Compound & System & Method & Remark & Result \\
\hline
interstitial O at the Σ5 (310)[001] symmetric tilt grain boundary in L12 Al3Sc & one solute atom per 1.06 nm² & PBEsol & not checked against measurements & energy of the solute at its most stable segregation site minus that at an interstitial site in bulk Al3Sc -0.84 eV \\
interstitial F at the coincidence interface of Al3Sc(111) with Ti-terminated TiN(111) & most stable interstitial site, one solute atom per 0.87 nm², matched at 1:4 surface cells, rotated by 0°, TiN strained by -3.4% and -3.4% & r²SCAN & not checked against measurements; an idealized interface, with no sites tried inside the TiN & solute segregation energy from a bulk interstitial position in Al3Sc (negative for binding) -0.73 eV \\